Computed values

We ran HSE06 on the Zn-Sb pair (Zn_Si–Sb_Si) in c-Si (q = 0, S = 1/2, approximate Cs symmetry) (remark: probably depends on the cell's size) and found that its net spin on all the Sb atoms is 0.00 electrons, its net spin on all the Si atoms is 0.88 electrons and its net spin on all the Zn atoms is 0.12 electrons.